Task: estimate the GGA-PBEsol result for La4N3H3 (P2/m).
Answer: mean H–neighbor distance (4 nearest neighbors) 2.644 Å

Task: estimate the GGA-PBE result for the (100) surface of TaWSi4 (C2/m) (12.0 Å film).
Answer: theoretical bandgap energy 0.00 eV

Task: estimate the GGA-PBE result for neutral S_Sn (next to 5 S and 1 Se) in TiSn3S6Se2 (Cm) (periodic cell with 24 atoms).
Answer: mean outward displacement of first-shell atoms from the defect site -0.022 Å and largest host-atom relaxation distance 0.291 Å

Task: estimate the rev-vdW-DF2 result for a 2D sheet of HfVTe4 (P2/m) (2 monolayers).
Answer: total magnetic moment per atom 0.23 Bohr magnetons per atom

Task: estimate the PET-MAD-S 1.6+D3(BJ) (machine-learned potential) result for SnGe2S3Se3 (P31m).
Answer: atomic volume 22.3 Å³ per atom

Q: What does rev-vdW-DF2 give for a thin film exposing the (110) face of IrAl (~11 Å thick, outermost Al replaced by W)?
A: The theoretical bandgap energy is 0.00 eV.

Q: What does GGA-PBEsol give for MnFe2Co2(001) surface (Immm) (thickness t = 12.3 Å) (remark: doubtful)?
A: The average nearest-neighbour interatomic distance is 2.402 Å, the height difference between the highest and lowest nuclei in the film is 10.90 Å and the shortest interatomic distance is 2.372 Å.

Q: What does optB88-vdW give for neutral V_S (next to 1 Mg, 1 Si and 2 Zn) in ordered MgZnSi0.5Ge0.5S4 (C2/m) (28-atom supercell, referenced to the pure elements) (remark: doubtful: it includes the strain energy of another functional's geometry)?
A: The formation energy E_f is 1.54 eV.